Relaxed structures from a DFT study of these cases:
- an O vacancy with added N near the interface of amorphous HfO2 on amorphous SiO2 (model 2)
- an O vacancy near the interface of amorphous HfO2 on amorphous SiO2 (model 2)

They can include metastable forms and reference structures, such as a clean host or a free molecule. Learned potentials proposed many of the starting structures, and made any amorphous part.

A periodic cell (Hf40NO149Si35, charge +4, net moment 1 μB), relaxed in r2SCAN:
225
Lattice="11 0 0 0 11 0 0 0 24.807" pbc="T T T"
O 7.854 5.727 0.029
Hf 7.753 1.704 0.186
O 2.397 9.862 0.331
Hf 1.451 0.795 0.537
O 7.361 8.218 0.521
O 4.931 9.451 0.49
O 0.869 7.461 0.71
O 8.925 3.146 0.829
Hf 8.944 9.472 0.789
Hf 6.675 4.492 1.049
O 5.436 6.159 1.347
Hf 10.577 4.192 1.358
Hf 4.603 1.859 1.495
O 4.558 3.825 1.463
O 0.427 2.264 1.551
O 8.254 0.163 1.737
Hf 3.415 5.532 1.731
O 6.622 2.291 1.782
Hf 5.411 8.105 1.84
O 3.4 7.723 2.012
Hf 1.553 8.73 1.977
O 0.622 10.706 2.067
O 1.568 4.56 2.162
O 9.971 8.662 2.263
O 2.79 1.212 2.48
O 7.511 4.852 2.733
O 10.287 5.625 2.84
O 5.2 0.565 3.009
O 6.474 9.327 3.082
Hf 7.153 0.308 3.373
Hf 0.586 1.35 3.397
O 1.196 7.399 3.694
Hf 10.033 7.423 3.782
O 3.196 5.464 3.907
O 2.3 9.697 3.925
Hf 1.112 5.189 3.992
O 5.382 7.131 4.03
O 10.83 3.178 4.134
Hf 3.564 0.266 4.174
O 8.15 7.38 4.444
Hf 7.286 5.508 4.502
O 10.104 0.718 4.684
O 7.447 1.876 4.706
O 1.872 1.34 4.955
O 7.826 10.154 5.028
O 5.598 4.402 5.071
Hf 6.437 8.618 5.065
O 4.277 1.878 5.175
O 10.671 8.939 5.211
O 4.768 9.928 5.296
Hf 4.385 6.03 5.419
O 10.791 6.142 5.367
Hf 9.384 2.593 5.508
O 8.35 4.264 5.483
Hf 1.652 8.689 5.488
O 1.696 4.393 5.832
Hf 5.974 2.599 5.932
Hf 9.497 10.352 6.149
Hf 2.66 2.721 6.244
O 6.455 6.665 6.206
O 2.989 7.32 6.183
O 2.522 10.15 6.793
O 8.825 1.102 7.011
Hf 0.136 5.458 7.136
O 5.906 0.742 7.167
O 4.351 3.207 7.239
O 10.149 3.631 7.201
O 6.213 8.928 7.168
Hf 4.581 10.119 7.367
O 8.907 8.752 7.533
O 7.061 3.275 7.666
O 4.416 5.707 7.671
O 0.901 7.417 7.746
O 0.005 10.211 7.691
O 1.748 2.058 7.84
O 9.331 6.168 7.949
Hf 7.438 7.333 7.851
Hf 2.887 6.788 8.322
O 1.76 4.95 8.36
Hf 7.339 1.268 8.503
Hf 1.632 0.08 8.569
Hf 8.765 4.223 8.643
O 3.855 8.565 8.735
Hf 5.229 4.095 8.804
Hf 10.495 8.5 8.779
O 3.622 0.374 8.89
O 7.076 5.568 9.053
O 5.765 2.181 9.512
Hf 1.385 3.336 9.528
O 8.883 2.246 9.559
O 6.998 8.114 9.626
O 10.516 4.472 9.743
O 0.437 1.43 9.82
O 3.467 3.342 9.994
O 1.513 9.463 9.977
O 7.652 10.96 9.991
O 9.989 9.864 10.329
O 2.807 6.762 10.398
N 7.658 3.806 10.489
O 5.011 5.318 10.476
O 10.596 7.33 10.523
Hf 4.38 1.3 10.675
Hf 9.801 0.782 10.777
Hf 3.4 8.675 10.773
O 4.747 10.272 10.812
Hf 6.514 6.536 11.037
Hf 6.609 9.549 10.979
O 6.906 3.475 11.286
O 1.49 4.381 11.32
O 5.165 7.92 11.46
O 2.631 1.38 11.636
Hf 10.824 5.462 11.567
Hf 3.446 4.925 11.698
Hf 0.249 8.935 11.816
O 7.789 8.013 11.97
O 5.883 1.163 12.118
O 0.282 0.282 12.217
O 9.395 4.244 12.253
O 8.569 1.62 12.538
O 2.232 9.074 12.591
Si 1.599 1.071 12.843
O 6.575 5.707 12.798
O 0.516 7.074 12.817
O 7.438 10.238 12.823
O 4.685 3.915 12.903
Si 7.112 0.874 13.073
O 9.834 9.216 13.135
Si 8.792 3.169 13.294
O 2.861 6.01 13.267
Si 8.306 8.834 13.271
O 1.162 2.448 13.555
O 7.277 3.404 13.723
Si 6.011 4.466 13.672
O 0.481 4.909 13.738
Si 1.432 6.256 13.937
O 2.35 0.211 13.987
Si 2.386 9.619 14.187
O 9.816 2.999 14.515
Si 0.371 3.462 14.515
O 6.962 0.983 14.641
O 7.878 8.196 14.646
O 3.747 9.021 14.774
O 1.118 9.24 15.124
O 5.831 4.759 15.241
O 1.423 6.763 15.456
O 8.245 5.79 15.7
Si 6.133 0.493 15.945
O 0.961 3.776 15.946
Si 8.503 7.388 15.923
O 5.956 9.907 15.85
O 4.651 1.153 16.021
O 10.06 7.75 15.957
Si 0.629 8.037 16.13
Si 4.657 8.979 16.122
Si 7.042 4.863 16.335
O 5.212 7.505 16.415
O 7.614 3.444 16.834
O 6.959 0.958 17.247
O 2.616 2.285 17.171
O 7.705 7.842 17.249
Si 4.119 1.814 17.425
Si 1.427 3.328 17.428
O 3.813 9.476 17.396
O 6.448 5.582 17.649
Si 6.257 7.173 17.623
O 0.93 8.288 17.688
O 5.244 2.906 17.84
Si 6.817 2.466 17.854
O 0.105 2.733 18.154
O 2.019 4.52 18.357
O 4.11 0.751 18.638
Si 3.598 10.243 18.813
O 5.706 7.695 18.998
Si 0.827 9.138 19.09
O 10.491 10.056 19.134
O 2.033 10.192 19.131
O 7.389 2.455 19.346
Si 10.591 3.155 19.637
O 9.578 4.441 19.571
Si 2.126 4.472 19.988
O 8.164 0.006 20.13
O 4.388 9.617 20.068
Si 8.209 1.585 20.421
O 9.78 1.972 20.352
O 0.857 8.22 20.429
Si 5.239 8.303 20.394
Si 9.472 10.082 20.38
O 0.92 3.502 20.503
O 3.557 3.897 20.468
O 1.913 5.926 20.602
O 7.849 6.326 20.619
O 9.031 8.565 20.57
Si 9.099 5.312 20.855
O 4.415 7.194 21.217
O 10.357 6.184 21.311
Si 0.811 6.86 21.312
O 6.54 8.631 21.288
Si 7.905 7.774 21.357
O 6.02 4.079 21.548
Si 4.434 3.91 21.815
O 10.164 10.558 21.77
O 7.597 1.948 21.895
O 8.609 4.337 22.063
Si 7.277 3.487 22.363
O 4.277 2.403 22.472
O 4.011 5.184 22.749
Si 4.424 6.774 22.775
O 1.165 7.003 22.887
O 8.292 7.62 22.938
O 3.93 10.683 23.132
Si 10.182 10.732 23.347
Si 4.301 1.212 23.535
O 5.882 6.828 23.485
O 3.611 8.001 23.521
O 0.328 0.785 23.772
O 8.736 0.184 24.039
O 6.929 3.348 23.954
Si 7.348 7.054 24.12
O 10.351 9.377 24.242
Si 3.726 9.453 24.219
Si 1.161 6.345 24.369
O 5.602 1.181 24.545
O 0.075 5.139 24.563
O 3.205 1.644 24.711
O 2.621 5.763 24.795
